r²SCAN ΔSCF gives a Zn atom (neighbours O at 2.08, 2.09, 2.13, 2.27 and 2.33 Å; H at 1.73 Å; nearest metal In at 2.88 Å; 1.73 Å from the defect) at two interstitial H from a split H2 (charge 0; as one H on metal and a hydroxyl; the metals nearest to either H are Zn at 1.7 Å, Zn at 2.0 Å, In at 2.5 Å, In at 2.6 Å and In at 2.6 Å) in non-crystalline In–Ga–Zn oxide with [In]:[Ga]:[Zn] = 5:1:3 (remark: not checked against measurements; a learned potential made the glass) a ΔE$_{B}$(Zn 2p) with respect to the pristine-film Zn average of -0.12 eV.
r²SCAN predicts that an O atom (bonded to 3 In; 3.61 Å from the defect) at two interstitial H from a split H2 (charge 0; as one H on metal and a hydroxyl; the metals nearest to either H are In at 1.9 Å, In at 2.1 Å, In at 2.6 Å, In at 2.6 Å and In at 3.1 Å) in In$_{2}$O$_{3}$ in the amorphous state (remark: not checked against measurements; a learned potential made the glass; includes a lasting rearrangement of the glass; with the core hole its sign may differ) has an initial-state ΔBE(O 1s) vs. the O mean in the defect-free film of -0.46 eV and an initial-state O 1s core-level binding energy shift relative to the same atom in the defect-free structure of -0.15 eV.
r²SCAN+rVV10 predicts that a surface O atom (bonded to H and Si, and to Cu of the adsorbate; 0.1 Å above the adsorbate-free surface's top heavy atom) beside the adsorbed product of the step O-Cu(hfac)* + HCOOH → O-Cu(O2CH)* + Hhfac (earlier: Cu(hfac)2 binds at O-H and loses hfac as Hhfac) on α-cristobalite SiO$_{2}$(101) surface with 4.9 single silanol groups per nm² (0.61 nm⁻² coverage) (remark: the product may have lower forms) has a bonded O–H distance of 0.96 Å, a bonded O–Si distance of 1.66 Å and an O–Cu bond length to the adsorbate of 2.07 Å.
HSE06 predicts that an Al vacancy near the SiO$_{2}$/Al$_{0.25}$Ga$_{0.75}$N interface, polar faces of Al$_{0.25}$Ga$_{0.75}$N (at 5.9 Å into Al$_{0.25}$Ga$_{0.75}$N off interface 1, the Al$_{0.25}$Ga$_{0.75}$N (0001) metal-polar face bordering SiO$_{2}$, with bonds to 4 N) (remark: one site in one model; the defect moves or rebonds away from this site; includes a wider rearrangement of the stack; not converged with the cell's size; an unsure charge correction; this method missed its lab check) has an effective correlation energy U_eff at charge state +3 of 0.92 eV.
HSE06 on r²SCAN geometries gives an In atom (bonded to 6 O; 2.74 Å from the defect) at interstitial H (charge -1; as H on metal; nearest metals In at 1.8 Å, Ga at 2.1 Å, In at 2.7 Å, In at 2.9 Å and In at 3.3 Å) in amorphous oxide of In and Ga in the atomic ratio 3:1 (remark: such values missed their lab check, which had only other elements; a learned potential made the glass; usually not the lowest form at this charge) a ¹¹⁵In nuclear quadrupole coupling constant (C_Q) of 326 MHz.
PBEsol ΔSCF on r²SCAN geometries predicts that the point defect Cr$_{Ti}$ in tetragonal strontium titanate (charge +2, atom: O with 1 Cr at 1.71 Å, 1 Ti at 2.21 Å and 4 Sr at 2.78 to 2.84 Å, 1.7 Å from the defect) (remark: such values missed their lab check; metastable, as the same atoms form a lower defect; less sure, as charge may have moved towards the hole) has an O 1s BE shift referenced to the same crystallographic site in the pristine host of 0.85 eV and an O 1s core-level binding energy shift relative to the average over O sites in the perfect crystal of 0.86 eV.
HSE06 predicts that a Mn$_{Ga}$-In$_{Ga}$ pair in alpha-gallium nitride (charge +1, spin 3/2, about C1 symmetry, nucleus: N with 1 Mn at 1.88 Å and 3 Ga at 1.99 to 2.01 Å, 1.88 Å from the atom with the most spin) has a principal component of A(¹⁴N) with the smallest absolute value of -0.65 MHz, an intermediate-magnitude principal value of the ¹⁴N hyperfine tensor of -2.06 MHz, an A(¹⁴N) principal value (largest in magnitude) of -8.21 MHz and a core-polarization contribution to the ¹⁴N isotropic hyperfine coupling constant of 1.89 MHz.
LDA on PBEsol geometries predicts that amorphous-phase Ni$_{3}$Si (melt-and-quench model, FM starting guess for the moments) (remark: one sample is partly crystalline; a learned potential made the glass) has an average absolute local moment of 0.00 μ_B and a maximum atomic magnetic moment magnitude of 0.00 μ_B.
PBEsol on HSE06 geometries predicts that Y on Hf's site next to Zr on Hf's site in HfO2 (Pca21) (charge +1, spin 1, about C1 symmetry, nucleus: Zr with 7 O at 2.03 to 2.26 Å, part of the defect, 4.37 Å from the atom with the most spin) (remark: the electron may be partly the host's own) has a quadrupolar coupling constant of ⁹¹Zr of -16.9 MHz and a net unpaired spin inside the atomic Voronoi polyhedron of 0.000 electrons.
r²SCAN on HSE06 geometries gives S on N's site next to Ti on Al's site in wurtzite AlN (P63mc) (charge 0, spin 1, about C3v symmetry, nucleus: Al with 4 N at 1.84 to 1.91 Å, 3.19 Å from the atom with the most spin, mean of 6 alike) an aluminum-27 nuclear quadrupole coupling eQV_zz/h of -3.87 MHz and a net unpaired spin inside the atomic Voronoi polyhedron of 0.011 electrons.
r²SCAN gives an O atom (bonded to 3 Ga; 2.93 Å from the defect) at an O vacancy holding one H (charge +1; as H on metal; the missing O was bonded to 2 Ga and 1 Zn; nearest metals Zn at 1.9 Å, Ga at 2.0 Å, Ga at 2.4 Å, Zn at 3.2 Å and Ga at 3.3 Å) in amorphous oxide of Ga and Zn in the atomic ratio 1:2 (remark: not checked against measurements; a learned potential made the glass; without the cell's charged background, about 0.2 eV higher per unit of positive charge; with the core hole its sign may differ) an initial-state ΔBE(O 1s) vs. the O mean in the defect-free film of 0.34 eV and an initial-state O 1s core-level binding energy shift relative to the same atom in the defect-free structure of 0.18 eV.
ωB97M-V with measured sublimation enthalpies gives the reaction Ni(tmeda)Cl2(g) + CH3CH(CH3)OH(g) → Ni(s) + tmeda(g) + CH3C(CH3)O(g) + 2 HCl(g) (tmeda: tetramethylethylenediamine) (remark: this method missed its lab check) a heat of reaction at 298 K (ΔH) of 1.77 eV.
r²SCAN ΔSCF on HSE06 geometries predicts that an O atom (bonded to 3 Al at 1.74 to 1.84 Å; 2.1 Å from the defect's centre; 1.8 Å into the amorphous Al2O3 from the interface) at an O vacancy (charge 0; 0.5 Å into the amorphous Al2O3 from the interface) in a stack of bilayer of a-Al$_{2}$O$_{3}$ on top of a-SiO$_{2}$ (remark: atoms' shifts narrowly missed their lab check; one small model of the interface) has an O 1s chemical shift relative to the same atom in the absence of the defect of -0.35 eV.
B3LYP-D4/C-PCM predicts that the fourth transition state in the aqueous cleavage of the Si-O bond of Si(NH2)3-OSiH3 (a cluster model of silicon oxynitride) by HO2⁻ (keeping its O-O bond) (3 further explicit waters, etchant at 1 mol/L, associative path; at this point: Si-O breaks) has a Si–O_LG distance (LG: leaving group) of 2.493 Å and an abs(ν$_{imag}$) of 106 1/cm.
PBE0-D3(BJ)/SMD//B3LYP-D4 with 12 explicit outer waters gives the reaction [As(C$_{6}$H$_{4}$O$_{2}$)(OH)](aq) ⇌ [AsO(C$_{6}$H$_{4}$O$_{2}$)]⁻(aq) + H⁺(aq) (ligand, in any protonation state: catecholate) (remark: the same calculation in ωB97M-V/SMD missed its lab check; the method's mean absolute error on like measurements is 2.2 log units) an ionisation constant pKa at 25 °C of 4.7.
transition-state theory with Eckart tunneling on ωB97M-V//ωB97X-D3(BJ) predicts that the gas-phase reaction of ScCl$_{3}$ with CH$_{3}$C(O)OH to form Sc(CH$_{3}$C(O)O)Cl$_{2}$ by proton transfer and HCl elimination (remark: this method missed its lab check on rates; in ωB97M-V at 300 °C it's limited by collisions, so only an upper bound; overstated, as the saddle lies below the reactants) has a log10 k at 100 °C (high-pressure limit, k in cm³ molecule⁻¹ s⁻¹) of -9.5, a log10 k at 200 °C (high-pressure limit, k in cm³ molecule⁻¹ s⁻¹) of -9.4, a log10 k at 300 °C (high-pressure limit, k in cm³ molecule⁻¹ s⁻¹) of -9.4 and a log10 k at 400 °C (high-pressure limit, k in cm³ molecule⁻¹ s⁻¹) of -9.4.
optB88-vdW on rev-vdW-DF2 geometries predicts that an ordered monolayer of the thiol C7H8S (R-SH → RS* + H*, R = benzyl, H* on a surface anion) on clean rutile TiO$_{2}$(110) (remark: this kind of calculation missed its lab check; sensitive to the slab's thickness; at one density or more, not every molecule is bonded to the surface; at one density or more, protons moved, so the layer isn't quite the equation's product) has a most stable coverage by energy per molecule (among 2.61, 3.49 and 5.23) of 3.49 molecules/nm².
RPBE at r²SCAN's lattice predicts that C on Si's site next to Cl on C's site in 4H-SiC (P63mc) (4H polytype, charge 0, Cs symmetry, atom: the defect's C, with 3 C as neighbours) has an Einstein frequency along the stiffest axis (all other atoms fixed) of 767 1/cm.
rev-vdW-DF2 with HSE06 band edges gives the point defect Zr$_{Ga}$ in ordered Ga$_{0.5}$Al$_{0.5}$Sb (No. 115) (ordered alloy, elemental reference states for all atomic chemical potentials) (remark: not checked against measurements) an E$_{form}$ (E$_{F}$ at midgap) of 1.25 eV and an energetically most favorable charge state, Fermi level halfway between VBM and CBM of 1 e.
HISS predicts that N on O's site in amorphous InGaZnO4 (cooled at 270 K/ps) (at an O site originally bonded to Ga at 1.87 Å, Ga at 1.92 Å, In at 2.18 Å, Zn at 2.22 Å, Fermi level at the conduction band minimum, against ½N2 and ½O2) (remark: a learned potential made the glass; not checked against measurements, and a related check on crystals missed; one site in one model; may include the glass's own relaxation) has a formation energy of the defect in the +1 charge state of 5.59 eV.
r²SCAN+rVV10 predicts that the etch step (*Ge)2(*GeH)Si(OH) + HBr(g) → (*Ge)(*GeH)SiBr(OH) + *GeH (HBr breaking the Si-Ge back bond) on Si$_{0.5}$Ge$_{0.5}$(100) with coadsorbed OH (on every dimer Si) and H (on every dimer Ge) in an alternating-side pattern along the row (Si site with initial bond lengths Si-O 1.66 Å and Si-Ge 2.39, 2.39, 2.46 Å, breaking the 2.39 Å bond, 1.22 nm² cell) (remark: this method missed its lab check on barriers; one random arrangement of the alloy) has a ΔE‡ relative to the adsorbed reactants of 0.75 eV, a transition-state energy minus the sum of the isolated reactant energies of 0.27 eV, a reverse activation energy of 0.53 eV and an overall activation barrier ΔE‡ (largest uphill difference between any state and a subsequent one) of 0.75 eV.
r²SCAN gives a vacancy of Sb next to interstitial H in zinc-blende GaSb (F-43m) (charge +2, C3v symmetry, local vibrational mode: the 2nd highest of 2, a bend or wag of H across its bond to Ga, 2-fold degenerate) a KE(defect H)/KE(mode) of 0.98.
harmonic transition-state theory on optB88-vdW//rev-vdW-DF2 predicts that the reaction Ru(MeCp)2* → Ru(MeCp)* + (MeCp)* on Ru(0001) precovered with 1.3 (MeCp) per nm² (surface cell area 1.59 nm²) (remark: the same calculation in rev-vdW-DF2 missed its lab check on clean surfaces' barriers; DFT didn't follow the whole path; may be too fast, as any rise to the separated fragments isn't counted) has a log10(k$_{f}$/s⁻¹) at 200 °C of -1.7, a log10(k$_{f}$/s⁻¹) at 300 °C of 1.0, a log10(k$_{f}$/s⁻¹) at 400 °C of 2.8 and a log10 of the reactive sticking probability at 300 °C, assuming no blocking by the layer of -7.2.
PBEsol on r²SCAN geometries predicts that cobalt hopping between interstitial positions in zirconium disilicide (No. 63) (lattice parameters ordered b > a > c) (remark: not checked against measurements) has an energy barrier for migration parallel to [001] of 3.63 eV, an upper bound on the migration barrier within the (010) plane of 3.73 eV, an upper bound on the barrier to 3D long-range migration, E$_{m}$ of 4.99 eV and a transition-state solution energy of Co, highest saddle, vs. elemental bulk Co of 2.20 eV.